Calculations on amorphous Se0.54Ge0.22Ga0.12Sb0.12 with r²SCAN+rVV10 (remark: a learned potential made the glass) yield a mass density (ρ) of 4.860 g/cm³, an elastic modulus (E) of 26.9 GPa, a mean number of nearest neighbours of 2.94, an average nearest-neighbor bond length of 2.511 Å and an energy of formation ΔE_f of -0.273 eV atom⁻¹.